Simulation summary

| Formula | Space group | Functional | Lowest zone-centre optic mode frequency (negative when imaginary) [1/cm] |
|---|---|---|---|
| HgZnSe2 | P3m1 | Stillinger-Weber (force field) | 56.37 |
| CHf2N3V2 | C2/m | DFT (PBEsol) | 141.9 |
| W6C5 | C2/m | MACE-MPA-0 (machine-learned potential) | 66.10 |
| AgKO3Si | C2/c | DFT (PBEsol) | -41.88 |
| NiPdTe4 | C2/m | SevenNet-l3i5 (machine-learned potential) | 45.49 |
| CoP2V | P6_3/mmc | DFT (PBE) | 130.2 |
| InMo3Te3 | P6_3/m | PET-OMAD-S (machine-learned potential) | 36.20 |
| PdNi5 | C2/m | MACE-MPA-0 (machine-learned potential) | 121.2 |
| P2SSi2 | Cmc2_1 | DFT (PBEsol) | 90.05 |
| AlCoRuTa | P4mm | MACE-MPA-0 (machine-learned potential) | 132.3 |
| O4TiW | P2/c | DFT (PBE) | -89.08 |
| Hf3S5Se | Cm | SevenNet-0+D3(BJ) (machine-learned potential) | 51.00 |
| ClIn2N | Pmn2_1 | DFT (LDA) | 34.73 |
| ordered Hf0.2Ti0.8N | Immm | PET-MAD-S 1.6 (machine-learned potential) | 131.7 |
| AgAl2Ni | R3m | MACE-MPA-0 (machine-learned potential) | 73.37 |
| Cd3SSeTe | Imm2 | PET-OMAD-S (machine-learned potential) | 33.13 |
| InScZnO4 | R3m | DFT (PBEsol) | 79.98 |
| ordered Sn0.5Ge0.25Si0.25 | R3m | PBE+D3 | 47.38 |
| Al3NbTi2 | P-3m1 | MACE-MPA-0 (machine-learned potential) | 80.31 |
| CoFe2Ni | I-4m2 | MACE-MPA-0 (machine-learned potential) | 158.3 |
| HfSrZn2 | P4/mmm | MACE-MPA-0 (machine-learned potential) | 72.38 |
| VRuO4 | P21/c | DFT (LDA) | -247.3 |
| GeMoSi | I4mm | PET-OMAD-S (machine-learned potential) | 200.2 |
| AgCuIn4 | Cmme | DFT (PBEsol) | 41.60 |